Ca6ZrO8 (Fm-3m), (211) surface / the study of adsorption in HSE06+D4 (starting from r2SCAN's structures) / H<sub>2</sub>O adsorption energy (HSE06+D4): -1.25 eV / NH<sub>3</sub> adsorption energy (HSE06+D4): -1.30 eV / E<sub>ads</sub>(H<sub>2</sub>O) − E<sub>ads</sub>(NH<sub>3</sub>) (HSE06+D4): 0.05 eV
Nb3Te2 (I4/mmm) / r2SCAN+rVV10 / calculated electronic band gap: 0.00 eV
CoMn<sub>3</sub> (Cmcm, no. 63), (131) surface plane / r2SCAN / specific surface energy: 2.20 J/m²
BiSe<sub>2</sub> (C2/m, no. 12), neutral Se-site vacancy (V<sub>Se</sub>) / r2SCAN+D4 / ΔM<sub>tot</sub> per vacancy: 0.00 μB
CaHf(BO3)2 (R-3) / r2SCAN+rVV10 / net magnetic moment μ: 0.00 Bohr magnetons per atom
NTm<sub>3</sub>Zn (Pnma, no. 62) / HSE06 (remark: 4f levels left out) / calculated electronic band gap: 0.00 eV
alpha-P<sub>4</sub>S<sub>3</sub>, (011) surface plane / r2SCAN+rVV10 / specific surface energy: 0.16 J/m²
Ca<sub>2</sub>Ga<sub>3</sub>Ge (Pmm2, no. 25) / r2SCAN+rVV10 / K<sub>0</sub>: 57 GPa
Ba2Mg2Al15 (R-3m), (10-11) surface / r2SCAN / specific surface energy: 0.74 J/m²
NiTe<sub>4</sub>Zr<sub>2</sub> (P-3m1, no. 164) / r2SCAN+rVV10 (remark: the magnetic order is undecided) / net magnetic moment μ: 0.01 Bohr magnetons per atom
HfRh<sub>2</sub>Sc (Fm-3m, no. 225), (211) surface plane / r2SCAN / E<sub>vac</sub> − E<sub>F</sub>: 3.55 eV
AgCu<sub>2</sub>Y<sub>2</sub> (P4/mbm, no. 127), (201) surface plane / r2SCAN+rVV10 / E<sub>vac</sub> − E<sub>F</sub>: 3.48 eV
Cu<sub>2</sub>Se<sub>3</sub>Zr (C2/m, no. 12) / HSE06 / calculated electronic band gap: 1.21 eV
HoInTe2 (R-3m) / r2SCAN+rVV10 / E<sub>f</sub>: -1.12 eV/atom
AgCuZrTe3 (C2/m, no. 12) / HSE06 / calculated minimum direct band gap: 0.82 eV / calculated band gap including spin-orbit coupling: 0.53 eV
BrClSr (Pnma, no. 62) / r2SCAN / E<sub>f</sub>: -2.66 eV/atom
Ge<sub>2</sub>ThW (Pnma, no. 62), (010) surface plane / r2SCAN+rVV10 / specific surface energy: 1.46 J/m²
AsTe3 (R-3m) / r2SCAN / calculated density: 6.58 g/cm3 / decomposition energy ΔE<sub>d</sub> (compound minus competing phases): 124 meV atom⁻¹ / cohesive energy per atom: 2.30 eV/atom / DOS at the Fermi level: 0.54 per eV per atom
Ga<sub>5</sub>In<sub>3</sub>O<sub>12</sub> (Cm, no. 8), (20-1) surface plane / r2SCAN / specific surface energy: 0.94 J/m²
AgGeSc (P-62m, no. 189) / r2SCAN / K<sub>0</sub>: 103 GPa
O-phase AlNbTi<sub>2</sub> / r2SCAN (remark: −2.83 eV and −2.50 eV on other faces) / r²SCAN adsorption energy of F: -2.381 eV
BrIrLu (P-3m1, no. 164) / r2SCAN+rVV10 / K<sub>0</sub>: 50 GPa
sulvanite Cu3NbTe4 (P-43m) / r2SCAN / K<sub>0</sub>: 34 GPa
Mg4Ga8TiSn3N16 (I-4m2) / r2SCANh / calculated electronic band gap: 2.73 eV